With PET-OMAD-S (machine-learned potential), we obtain for B2NP [P3m1, #156] a C44 of 158.1 GPa.

With PET-OMAD-S (machine-learned potential), we obtain for HgZnSSe [R3m, #160] a C44 of 17.93 GPa.